| Formula | Space group | Method | Volume per atom [Å3/atom] |
|---|---|---|---|
| SiGe | Iba2 | DFT (LDA) | 19.2 |